{"compound": "S migration along the Σ5 (310)[001] symmetric tilt grain boundary in fcc Ag", "method": "r²SCAN", "remark": "this method missed its lab check", "energy penalty for substitutional occupancy by S relative to its most stable state there [eV]": 0.00, "E(S_Ag + V_Ag pair) − E(most stable S state there) [eV]": 0.40, "energy penalty for S as an interstitial or interstitialcy relative to its most stable state there [eV]": 0.15}